Computed values

According to B3LYP-D4/C-PCM, the second activated complex formed as HF splits the scandium–oxygen bond of ScCl2(H2O)-OSc(OH)2(H2O) (a cluster mimicking Sc2O3) in aqueous solution (3 further explicit waters, etchant at 1 mol/L, a path on which the metal first binds the new group; at this point: Sc-O breaks) has a Sc–O_LG distance (LG: leaving group) of 3.128 Å and an imaginary frequency (absolute value) of 76 cm^-1.

At the B3LYP-D4/C-PCM level, the second transition state in the aqueous cleavage of the Sc-O bond of Sc(OH)2(H2O)-OSi(OH)3 (a cluster model of a silicate of Sc) by F⁻ (3 further explicit waters, etchant at 1 mol/L, a path on which the metal first binds the new group; at this point: 2 H transfers) shows a Sc–O_LG distance (LG: leaving group) of 2.260 Å and an imaginary frequency (absolute value) of 919 cm^-1.

At the ωB97X-D3(BJ) level, the product complex of the gas-phase protolysis Sc(acac)3 + HI → Sc(acac)2I + Hacac (singlet; Hacac: acetylacetone (enol), acac: acetylacetonate) shows a r_Sc–O (bond cleaved in the reaction) of 2.18 Å, a Sc-O Mayer bond order (bond broken by the reaction) of 0.31, a r_H–I (bond cleaved in the reaction) of 3.79 Å, a H-I Mayer bond order (bond broken by the reaction) of 0.00, a scandium–iodine distance for the bond that the reaction forms of 2.79 Å and a Sc–I Mayer BO (bond made in the reaction) of 0.84.